Computed values

## GeZrO3 (Pm-3m)
LDA results
ΔE_f: -2.37 eV per atom

## Sr2RuNbO6 (C2/m), uniaxially strained by -1% along [010]
SevenNet-0 (machine-learned potential) results
volume: 13.0 Å^3/atom

## Mg2CdZn3Se6 (P3m1), biaxially strained by +1% in the (11-20) plane
WC results
volume: 25.3 Å^3/atom

## CdHgZnTe3 (Imm2), biaxially strained by +3% in the (001) plane
r2SCAN results
distance from tellurium to the furthest atom in its first coordination sphere: 2.851 Å
out-of-plane strain ε_⊥ for the (001) orientation: -3.916 %

## MoWSSe3 (P3m1), -3% uniaxial strain along [0001]
rev-vdW-DF2 results
remark: doubtful
conduction-band effective mass: 0.74 m₀

## monoclinic KGdW2O8
PBE+U results
magnetization M: 0.58 μB per atom

## YAg2P2 (I4/mmm)
SevenNet-l3i5 (machine-learned potential) results
volume: 19.0 Å^3/atom

## Al3NSb2 (P3m1)
TPSS results
density of electronic states g(E) within roughly 0.2 eV on either side of the Fermi level: 0.193 states/eV per atom